Calculated properties

Q: What does optB88-vdW//rev-vdW-DF2 give for the reaction Mo(N(CH3)2)* + O* → Mo(CH3NCH2)* + OH* on Mo(111) (remark: the same calculation in rev-vdW-DF2 missed its lab check)?
A: The energy barrier measured from the isolated adsorbed reactants is 1.12 eV.

Task: estimate the optB88-vdW//rev-vdW-DF2 result for the reaction CH3CHC(C)O* + O* → CH2CHC(C)O* + OH* on the Ru(10-15) surface (remark: the same calculation in rev-vdW-DF2 missed its lab check).
Answer: energy barrier measured from the isolated adsorbed reactants 1.74 eV